Computed values

Formula; Space group; Functional; Remark; Semilocal ionisation energy [eV]; Semilocal electron affinity [eV]
(0001) K2Ca2Si2O7 surface; P63/mmc, No. 194; r2SCAN+rVV10; "from the mean of two faces 1.0 eV apart; a learned potential puts a cut that couldn't be used 0.34 J/m² lower; the crystal distorts in a learned potential"; 5.64; 2.49
(100) SiSe surface; Pnma, No. 62; r2SCAN+rVV10; -; 4.48; 4.33